1. clean In0.5Ga0.5As(110) slab, Cl atom (bonded to Ga of the surface) of reacted SiCl4 (split into Cl3Si (on As) and Cl (on Ga)), coverage 0.69 per nm²: r2SCAN+rVV10 (remark: the alloy is an ordered stand-in; other products may be lower) d(Cl–Ga_surf) 2.19 angstrom, height z (z = 0 at the top heavy atom of the adsorbate-free surface) 1.4 angstrom
2. amorphous indium zinc oxide with an atomic In:Zn ratio of 1:5, O atom (bonded to 2 In and 1 Zn; to 2 In and 2 Zn without the defect; 2.51 Å from the defect) at an O vacancy holding two H (charge +2; as one H on metal and a hydroxyl; the missing O was bonded to 2 In and 2 Zn; nearest metals Zn at 1.8 Å, In at 2.4 Å, In at 2.4 Å, Zn at 2.8 Å and Zn at 3.6 Å): DFT (r2SCAN) (remark: not checked against measurements; a learned potential made the glass; without the cell's charged background, about 0.2 eV higher per unit of positive charge; with the core hole its sign may differ) initial-state ΔBE(O 1s) vs. the O mean in the defect-free film 0.50 eV, initial-state O 1s core-level binding energy shift relative to the same atom in the defect-free structure 0.42 eV